r2SCAN predicts that ordered Ta0.75Nb0.25NiSi (Pm) has a mean distance from Nb to its 11 nearest neighbours of 2.744 Å and a mean distance from Ta to its 11 nearest neighbours of 2.739 Å.

r2SCAN gives ZrNb2Ti3Ge2Si (Amm2) a mean distance from Nb to its 11 nearest neighbours of 2.916 Å.